| Compound | Space group | System | Method | Remark | ¹¹B Fermi contact term A_iso [MHz] | Dipolar hyperfine coupling T of ¹¹B (A∥ = a_iso + 2T) [MHz] | CQ(¹¹B) [MHz] | N↑ − N↓ in the atom's Voronoi cell [electrons] |
|---|---|---|---|---|---|---|---|---|
| beta-trisilicon tetranitride | P6_3/m | complex formed by a nitrogen vacancy defect and boron replacing silicon, charge -1, spin 1/2, on the N site with 3 Si at a mean 1.73 Å, about Cs symmetry, nucleus: B with 3 N at 1.47 to 1.50 Å, part of the defect, 3.37 Å from the atom with the most spin | DD-PBE0 on HSE06 geometries | this charge is never the stable one | 0.16 | 0.76 | 3.39 | 0.011 |
| cubic boron nitride | - | boron self-interstitial, charge 0, spin 1/2, about C2v symmetry, nucleus: B with 3 N at 1.54 to 1.57 Å and 1 B at 1.55 Å, 2.33 Å from the atom with the most spin, mean of 2 alike | DD-PBE0 on HSE06 geometries | - | 93.9 | 16.0 | -1.69 | 0.134 |
| diamond cubic Si | Fd-3m | B on Si's site next to interstitial Cr, charge +1, spin 2, about Cs symmetry, nucleus: B with 4 Si at 2.09 to 2.19 Å and 1 Cr at 2.23 Å, part of the defect, 2.23 Å from the atom with the most spin | DD-PBE0 on HSE06 geometries | - | -7.40 | -1.39 | -0.86 | 0.020 |
| 4H-carborundum | - | complex formed by an interstitial oxygen atom and boron replacing silicon, 4H polytype, charge 0, spin 1/2, on the hexagonal site of Si, about C1 symmetry, nucleus: B with 1 O at 1.38 Å and 2 C at 1.59 Å, part of the defect, 2.59 Å from the atom with the most spin | DD-PBE0 on HSE06 geometries | - | -1.76 | 2.25 | 4.24 | 0.020 |